Calculated properties

With ωB97X-D3(BJ), we obtain for gaseous Hf(MeCp)(NMe2)3 (name: tris(dimethylamido)(methylcyclopentadienyl)hafnium) a narrowest N–Hf–N angle of 103 ° and a widest angle at hafnium between two Hf–N bonds of 105 °.